| formula | symmetry | case | functional | isotropic component of the boron-11 hyperfine interaction [MHz] | A_dip(¹¹B) (A∥ = A_iso + 2A_dip) [MHz] | e²qQ/h for ¹¹B [MHz] | Voronoi spin population of the atom [electrons] |
|---|---|---|---|---|---|---|---|
| BN | F-43m | Si on B's site next to a vacancy of B, charge -1, spin 1/2, about Cs symmetry, nucleus: B with 4 N at 1.52 to 1.59 Å, 1.52 Å from the atom with the most spin | DD-PBE0 on HSE06 geometries | -19.6 | 3.05 | 0.49 | -0.007 |